Computed values

1. C₈H₈S₄ (P2₁/c): r²SCAN + SOC valence-band spin splitting 0.00 meV, valence-band linear Rashba/Dresselhaus spin-splitting coefficient 0.00 eV Å, magnitude of the conduction-band spin splitting 0.00 meV, k-linear conduction-band spin-splitting coefficient 0.00 eV Å